Computed values

At the r2SCAN on r2SCAN+rVV10 geometries level, N-doped 2H-MoSe₂ (P63/mmc) with 1% of Se sites substituted (3.2×10²⁰ cm⁻³) (layered crystal in bulk form, neutral dopant superlattice, r2SCAN+rVV10 cell parameters of the undoped host, SOC excluded) (remark: not checked against measurements; its carriers are neither clearly free nor bound) shows an energy of the conduction valley at 0.25 of the way from K to H relative to the band edge (undoped host) of 0.179 eV, a change on doping in the energy of the conduction valley at 0.25 of the way from K to H relative to the band edge of -0.051 eV and a depth of the valence valley at K below the valence band edge (undoped host) of 0.322 eV.

At the LAK on r2SCAN+rVV10 geometries level, V-doped 2H-WS₂ (P63/mmc) with 3.12% of W sites substituted (5.7×10²⁰ cm⁻³) (layered crystal in bulk form, neutral dopant superlattice, r2SCAN+rVV10 cell parameters of the undoped host, SOC excluded) (remark: not checked against measurements) shows an energy of the conduction valley at 0.25 of the way from K to H relative to the band edge (undoped host) of 0.163 eV and a change on doping in the energy of the conduction valley at 0.25 of the way from K to H relative to the band edge of -0.031 eV.